1. beta-magnesium orthosilicate: DFT (PBEsol) formation enthalpy -2.86 eV/atom [experiment: formation enthalpy = -2139 kJ/mol (wadsleyite, 298 K)]
2. ordered Zr0.5Ti1.5B [#2]: HISS (remark: doubtful: it includes the strain energy of another functional's geometry) energy relative to the Cm ordering -23.03 meV per atom
3. GaLaPd4 [#65]: DFT (PBEsol) formation enthalpy -0.80 eV/atom
4. Cu2Sc2SiGeSe8 [C2]: SevenNet-0+D3(BJ) (machine-learned potential) formation enthalpy -0.66 eV/atom